Computed values

- A15 V3Sb (space group Pm-3n), r2SCAN structure: r²SCAN + spin-orbit coupling + Boltzmann transport with a constant mean free path (remark: not checked against measurements) [ρ(B) − ρ(0)]/ρ(0) (orbital, B ⊥ J, mean of three axes, Bλ = 100 T nm) 4.7 %, [ρ(B) − ρ(0)]/ρ(0) (orbital, B ⊥ J, mean of three axes, Bλ = 1000 T nm) 110 %, three-axis-averaged longitudinal orbital magnetoresistance at Bλ = 100 T·nm 1.5 %, three-axis-averaged longitudinal orbital magnetoresistance at Bλ = 1000 T·nm 20 %
- β-Si3N4(0001) with 6.0 NH2 and 6.0 NH per nm², etch step (*N)HfF3 + HCl(g) → *NH + HfClF3(g) (HCl breaking the last Hf-N back bond; once the site has reacted with 2 HF; Hf in place of the reacting Si atom; the site also has a dative bond to *NH2), 1.50 nm² cell: r²SCAN+rVV10 Bader charge of the reacting Hf atom in the activated complex 2.74 e, Bader charge of the reacting Cl atom in the activated complex -0.46 e, Bader charge of the reacting H atom in the activated complex 0.35 e
- wurtzite Al0.67Sc0.33N with Ca on 8.33% of the cation sites and O on 8.33% of the anion sites, stress-free, one quasi-random Al28Sc16Ca4N44O4 cell: DFT (PBEsol) static dielectric tensor component ε11 = ε22 at constant strain (3 ∥ c) 10.24, εzz (static, z ∥ c) at constant strain 14.03
- one Rh atom on free-standing monolayer 1T-TiS2 with two S vacancies, one in each face and as close as they can be: RPBE on r²SCAN+rVV10 geometries (remark: the same calculation in r2SCAN+rVV10 missed its lab check; includes a lasting relaxation of the sheet; the empty opening is metastable) E_ads at the most favorable site, referenced to the isolated atom, positive for binding 4.38 eV, saddle-point energy for permeation relative to the free atom -3.68 eV, energy change from an adatom on the pristine sheet to the most stable site -0.28 eV, transition-state energy for passing through the sheet, relative to an adatom on the pristine sheet 0.41 eV
- Pd (space group Fm-3m), C trapped at a vacancy, C next to 5 Pd, including the vacancy's formation, C taken from diamond: RPBE on rescaled r²SCAN geometries (remark: not checked against measurements; run without spin, though r2SCAN would give the crystal moments; a site further from the vacancy may bind it more) E_sol (no ZPE) 1.38 eV
- aq. reaction producing H2O + SiH2(OH)(OPH2) from H2O2 + SiH2(OH)(PH2), undissociated molecules at 1 mol/L in pure water, no explicit solvent: ωB97M-V/SMD//B3LYP-D4 (remark: checked against only a few measurements) ΔG_rxn at 25 °C -398.9 kJ mol⁻¹, electronic energy of reaction -413.6 kJ mol⁻¹
- TiN(001)–amorphous HfO2–TiN(001) junction, Ti atom (bonded to 5 N at 2.03 to 2.12 Å; 2.2 Å from the defect's centre; 2.1 Å into the electrode from the electrode's outer plane) at an N vacancy (4.2 Å into the electrode from the electrode's outer plane) in a stack: r²SCAN ΔSCF (remark: atoms' shifts narrowly missed their lab check; one small model of the interface; the stack has a lower, rebuilt form) Ti 2p3/2 CEBE (zero at EF, scale calibrated to one measured line) 454.80 eV, Ti 2p binding energy shift with respect to the average peak position within the electrode without the defect -0.38 eV
- O2 adsorbed on Ru(0001) precovered with 2.5 acac per nm², 1.59 nm² cell, acac: acetylacetonate: rev-vdW-DF2 (remark: an adsorbed state may be short-lived) net atoms-in-molecules (AIM) charge of the adsorbate -0.99 e, Δφ on adsorption 0.06 eV, highest adsorbate normal-mode frequency (harmonic approximation) 625 cm-1